PBE run on N5 Nb2 Ti3 [R3̄m] (remark: doubtful: it includes the strain energy of another functional's geometry) finished: formation energy = -1.43 eV per atom
PBEsol run on Mg2Cu4S3Te3 [P3m1] finished: formation energy = -0.44 eV per atom